Calculated properties

With TASK, we obtain for Y2VAsO8 (I-4) a median photon energy hν for optical transitions of 9.242 eV. Calculations on methane (I-43m, no. 217) with mBJ yield a median photon energy hν for optical transitions of 16.07 eV. With r2SCAN, we obtain for Ge1 O5 Pb1 Ti1 (C2/c, no. 15) (under 16 GPa) a median photon energy hν for optical transitions of 6.956 eV. Calculations on Al1 Cu1 O8 W2 (P-3m1, no. 164) with r2SCAN yield a median photon energy hν for optical transitions of 7.738 eV. Calculations on SrSbAsO6 (P312) (+1.5% shear strain between [1-100] and [0001]) with PBEsol yield a median photon energy hν for optical transitions of 9.425 eV, an E_strain of 0.414 meV/atom and a shear stress of 0.652 GPa. Calculations on Ag1 Ga1 O1 S1 (C2, no. 5) with evGW@r2SCAN (remark: doubtful: a label or description may not fit the structure that was computed) yield a median photon energy hν for optical transitions of 7.621 eV. Calculations on LiCuBi2O2S2 (P-4m2) with revTPSS yield a median photon energy hν for optical transitions of 4.397 eV. With PBEsol, we obtain for CsIF6 (R-3m) (remark: doubtful: two programs disagree under PBEsol) a median photon energy hν for optical transitions of 7.631 eV. With PBEsol, we obtain for Al1 Ga1 In2 N4 (I-4, no. 82) a median photon energy hν for optical transitions of 5.902 eV. With rev-vdW-DF2, we obtain for Br5 Hf1 I1 Tl2 (I4mm, no. 107) a median photon energy hν for optical transitions of 5.517 eV and a direction-averaged hole mass m_h (harmonic mean) of 0.824 m_e. Calculations on SrCaSn2O6 (P4/mmm) with mTASK yield a median photon energy hν for optical transitions of 11.46 eV. Calculations on kesterite copper zinc germanium sulfide with r2SCAN yield a median photon energy hν for optical transitions of 5.058 eV. Calculations on N6 Sr1 (P21/m, no. 11) (uniaxially strained by +0.5% along [100]) with r2SCAN yield a median photon energy hν for optical transitions of 6.174 eV, an E_strain of 0.037 meV/atom and an axial stress under uniaxial loading (tensile positive) of 0.360 GPa. With TASK, we obtain for 4H-tin disulfide (under 6 GPa) a median photon energy hν for optical transitions of 6.655 eV. With r2SCAN, we obtain for HP-clinoenstatite magnesium metasilicate a median photon energy hν for optical transitions of 13.69 eV. With r2SCAN, we obtain for Ag1 Br2 Cl2 Li1 Tl2 (Pmm2, no. 25) (fixed Cs2LiAgBr2Cl2 cell) a median photon energy hν for optical transitions of 6.639 eV.